Calculated properties

## dissociation of adsorbed SiH$_4$ into adsorbed SiH$_3$ and H on I-precovered Mo(110) (6.2 I atoms per nm²), periodic surface cell of 1.12 square nanometres
rev-vdW-DF2 results
remark: this method missed its lab check on clean surfaces' barriers; any barrier to entering the layer is left out; the saddle is mainly another motion than the bond's breaking
transition-state energy relative to the gas-phase reactant: -0.12 eV

## bond-breaking step (CH$_3$)$_3$CNH$_2$* → CH$_3$C(CH$_2$)(CH$_3$)NH$_2$* + hydrogen adatom on ruthenium (0001) with a preadsorbed CH$_2$CHCHCH$_2$ density of 2.0 nm⁻², periodic surface cell of 1.02 square nanometres
rev-vdW-DF2 results
remark: this method missed its lab check on clean surfaces' barriers; any barrier to entering the layer is left out
transition-state energy relative to the gas-phase reactant: -0.30 eV

## reaction IrCp(CO)2* → Ir(cyclo[CCHCHCHCH])(CO)2* + H* on Ir(211) precovered with 5.5 H per nm², periodic surface cell of 1.82 square nanometres
RPBE//rev-vdW-DF2 results
transition-state energy relative to the gas-phase reactant: -0.51 eV
ΔE$_{TS}$ relative to the clean surface (gas-phase reference for both): 1.51 eV